Calculated properties

## wurtzite-structure GaN with 33.3% of its cation sites occupied by Lu, (0001) film, +3% biaxial strain, one Ga32Lu16N48 SQS, single-domain
DFT-LDA results
remark: not checked against measurements
e33 piezoelectric coefficient: 2.66 C/m2
e31 piezoelectric coefficient: -0.52 C/m2
e15 piezoelectric coefficient: -0.14 C/m2
thin-film piezoelectric stress constant e31,f (clamped): -2.12 C/m2